nitrogen substituting for oxygen in amorphous InGaZnO4 with a low density of 5.24 g/cm³, oxygen site, original nearest neighbors: Ga 1.82 Å, In 2.15 Å, In 2.19 Å; DD-PBE0 (remark: a learned potential made the glass; not checked against measurements, and a related check on crystals missed; one site in one model); ΔE_rxn of O vacancy filling (½N2 reference, charge 0 → -1, EF = EC, negative when favored) -0.06 eV; ΔE_rxn of O vacancy filling (½N2 reference, charge +2 → -1, EF = EC, negative when favored) -1.92 eV